Calculated properties

Task: estimate the r2SCAN+rVV10 result for the (111) surface of NdBi (Fm-3m) (ending in half a plane of Nd over Bi).
Answer: surface energy σ 1.39 J/m²

Task: estimate the r2SCAN result for the (100) surface of TaNiP (Pnma) (ending in Ta over Ni).
Answer: surface energy σ 2.47 J/m²